SevenNet-0 (machine-learned potential) predicts that a neutral B vacancy in Ta2FeB2 in P4/mbm (30-atom cell, from the pure elements) has a formation energy E_f of 2.1 eV. PET-OMat-S (machine-learned potential) gives a neutral W-on-Si antisite (site 1 of 5) in W3MoGeSi7 in Imm2 (36-atom cell, from the pure elements) a formation energy E_f of 2.8 eV. r²SCAN predicts that a neutral Ga vacancy (next to 1 N) in Ga5N2PAs2 in Cm (30-atom cell, from the pure elements) has a formation energy E_f of 2.4 eV. revTPSS predicts that a neutral Sb-on-As antisite (site 5 of 5) in InAl5As5Sb in Cm (36-atom cell, from the pure elements) (remark: doubtful: it includes the strain energy of another functional's geometry) has a formation energy E_f of 0.8 eV. BEEF-vdW gives a neutral Sr vacancy (next to 1 S and 5 Se) in Sr4SSe3 in P2/c (32-atom cell, from the pure elements) (remark: doubtful: it includes the strain energy of another functional's geometry) a formation energy E_f of 6.7 eV. PBEsol predicts that a neutral Cu-on-Ir antisite (Cu_Ir) in MgSc4Ir2Cu in R-3m (32-atom supercell, referenced to the pure elements) has a formation energy E_f of 1.7 eV. PET-MAD-S 1.6 (machine-learned potential) gives a neutral C interstitial defect (C_i) in TiNbZn2 in P4/mmm (32-atom supercell, referenced to the pure elements) a formation energy E_f of -0.3 eV. r²SCAN gives a neutral O vacancy (V_O) (site 1 of 8) in MgZn3W4O16 in P2 (24-atom supercell, referenced to the pure elements) a formation energy E_f of 6.1 eV. r2SCAN+SOC gives a neutral Au vacancy (V_Au) (site 2 of 3) in Ca2Au4Ga3Sn in P-4m2 (30-atom supercell, referenced to the pure elements) a formation energy E_f of 1.1 eV. PBEsol predicts that a neutral As vacancy in K2Sc2As2O in I4/mmm (35-atom cell, from the pure elements) has a formation energy E_f of 2.5 eV. r²SCAN predicts that a neutral Ti-on-Zr antisite (Ti_Zr) (site 1 of 2) in Ti2Zr2MoC5 in R3m (40-atom supercell, referenced to the pure elements) has a formation energy E_f of 0.0 eV. HSE06 gives neutral interstitial N (N_i) in ZrWN2 in P-6m2 (32-atom supercell, referenced to the pure elements) (remark: doubtful: it includes the strain energy of another functional's geometry) a formation energy E_f of -1.4 eV.